| compound | space group | case | theory | remark | result |
|---|---|---|---|---|---|
| cubic Cu | No. 225 | interstitial N paired with Cl substituting for Cu, supercell with 108 lattice sites | PBEsol on rescaled r2SCAN geometries | not checked against measurements | maximum binding energy among the configurations examined (attraction positive) 0.273 eV |
| one Cs atom on free-standing pristine monolayer 1H-MoSe2 | - | - | rev-vdW-DF2 on r2SCAN+rVV10 geometries | the same calculation in r2SCAN+rVV10 missed its lab check | E_b at the lowest-energy site, relative to the free atom (positive = bound) 1.47 eV; energy at the top of the pass-through barrier, relative to the atom far from the sheet 8.73 eV |
| single W atom on freestanding pristine monolayer 1T-PtSe2 | - | - | r2SCAN+rVV10 | this method missed its lab check; may not be converged | E_b at the lowest-energy site, relative to the free atom (positive = bound) 5.49 eV; energy at the top of the pass-through barrier, relative to the atom far from the sheet -4.43 eV; E_f at the lowest-energy site (μ_W = bulk W) 2.87 eV; ΔE_TS for passing through the sheet (ref. bulk W) 3.93 eV |
| single rhodium atom on free-standing graphene with a C monovacancy under a 2% biaxial tensile strain | - | - | rev-vdW-DF2 on r2SCAN+rVV10 geometries | the same calculation in r2SCAN+rVV10 missed its lab check | E_b at the lowest-energy site, relative to the free atom (positive = bound) 8.96 eV; energy at the top of the pass-through barrier, relative to the atom far from the sheet -6.07 eV; most favourable site energy, adatom on the perfect sheet taken as zero -6.98 eV; energy of the penetration transition state referenced to the adatom on the pristine sheet -4.10 eV |
| single niobium atom on free-standing graphene with a V6 hexavacancy (one ring) | - | - | r2SCAN+rVV10 | this method missed its lab check | E_b at the lowest-energy site, relative to the free atom (positive = bound) 9.00 eV; E_f at the lowest-energy site (μ_Nb = bulk Nb) -2.24 eV; most favourable site energy, adatom on the perfect sheet taken as zero -7.75 eV |
| free-standing h-BN monolayer with one hexagonal ring removed and its 6 rim atoms each terminated with one H, plus one Au adatom | - | - | r2SCAN+rVV10 | this method missed its lab check | E_b at the lowest-energy site, relative to the free atom (positive = bound) 0.69 eV; energy at the top of the pass-through barrier, relative to the atom far from the sheet 0.03 eV; E_f at the lowest-energy site (μ_Au = bulk Au) 3.13 eV; ΔE_TS for passing through the sheet (ref. bulk Au) 3.85 eV; most favourable site energy, adatom on the perfect sheet taken as zero -0.14 eV; energy of the penetration transition state referenced to the adatom on the pristine sheet 0.58 eV |
| 1H-MoS2 monolayer, free-standing, with two side-by-side S vacancies in the upper S plane and one Cu atom | - | - | RPBE on r2SCAN+rVV10 geometries | the same calculation in r2SCAN+rVV10 missed its lab check | E_b at the lowest-energy site, relative to the free atom (positive = bound) 2.32 eV; energy at the top of the pass-through barrier, relative to the atom far from the sheet 1.66 eV; most favourable site energy, adatom on the perfect sheet taken as zero -1.54 eV; energy of the penetration transition state referenced to the adatom on the pristine sheet 2.44 eV |
| single cobalt atom on free-standing graphene with a V6 hexavacancy (one ring) | - | - | r2SCAN+rVV10 | this method missed its lab check | E_b at the lowest-energy site, relative to the free atom (positive = bound) 6.01 eV; E_f at the lowest-energy site (μ_Co = bulk Co) -1.11 eV; most favourable site energy, adatom on the perfect sheet taken as zero -5.18 eV |
| one Al atom on defect-free freestanding single-layer 1H-TaS2 | - | - | rev-vdW-DF2 | the same calculation in r2SCAN+rVV10 missed its lab check | E_b at the lowest-energy site, relative to the free atom (positive = bound) 3.43 eV; energy at the top of the pass-through barrier, relative to the atom far from the sheet -0.11 eV; E_f at the lowest-energy site (μ_Al = bulk Al) -0.09 eV; ΔE_TS for passing through the sheet (ref. bulk Al) 3.24 eV |
| Zn adatom on free-standing 1H-MoS2 monolayer with a Mo monovacancy | - | - | rev-vdW-DF2 on r2SCAN+rVV10 geometries | the same calculation in r2SCAN+rVV10 missed its lab check | E_b at the lowest-energy site, relative to the free atom (positive = bound) 2.79 eV; most favourable site energy, adatom on the perfect sheet taken as zero -2.64 eV |
| hexagonal Ru | No. 194 | interstitial C paired with Al substituting for Ru, 4.51 Å pair in a 96-site cell, 1 host atom common to both first shells, C–Ru coordination number 6 | PBEsol on rescaled r2SCAN geometries | not checked against measurements; the interaction reaches far, so further shells and periodic images may matter | binding energy (positive for attraction) 0.091 eV |
| Cd single atom on suspended monolayer h-BN containing a four-atom vacancy cluster (N + 3 nearest neighbours) | - | - | rev-vdW-DF2 on r2SCAN+rVV10 geometries | the same calculation in r2SCAN+rVV10 missed its lab check | E_b at the lowest-energy site, relative to the free atom (positive = bound) 2.65 eV; most favourable site energy, adatom on the perfect sheet taken as zero -2.52 eV |
| one Pd atom on free-standing graphene with a trivacancy | - | - | RPBE on r2SCAN+rVV10 geometries | the same calculation in r2SCAN+rVV10 missed its lab check | E_b at the lowest-energy site, relative to the free atom (positive = bound) 4.40 eV; most favourable site energy, adatom on the perfect sheet taken as zero -3.75 eV |
| cubic Mo | No. 229 | interstitial C paired with Al substituting for Mo, separated by 1.90 Å, 4 host atoms adjacent to both, 5 Mo around C, 108-site supercell | RPBE on rescaled r2SCAN geometries | not checked against measurements; the interaction reaches far, so further shells and periodic images may matter | binding energy (positive for attraction) 0.347 eV |
| one Li atom on suspended single-layer 1H-MoS2 with a vacancy cluster of one Mo plus three nearest-neighbour S atoms, cut from the top face | - | - | HSE06+rVV10 on r2SCAN+rVV10 geometries | the same calculation in r2SCAN+rVV10 missed its lab check | E_b at the lowest-energy site, relative to the free atom (positive = bound) 2.87 eV; energy at the top of the pass-through barrier, relative to the atom far from the sheet -2.61 eV; most favourable site energy, adatom on the perfect sheet taken as zero -0.94 eV; energy of the penetration transition state referenced to the adatom on the pristine sheet -0.68 eV |
| one Cr atom on free-standing monolayer 1H-MoSe2 with a vacancy of one Mo and three of its Se neighbours (cut from the upper face) | - | - | r2SCAN+rVV10 | this method missed its lab check | E_b at the lowest-energy site, relative to the free atom (positive = bound) 4.25 eV; energy at the top of the pass-through barrier, relative to the atom far from the sheet -3.32 eV; E_f at the lowest-energy site (μ_Cr = bulk Cr) -0.50 eV; ΔE_TS for passing through the sheet (ref. bulk Cr) 0.43 eV; most favourable site energy, adatom on the perfect sheet taken as zero -3.09 eV; energy of the penetration transition state referenced to the adatom on the pristine sheet -2.17 eV |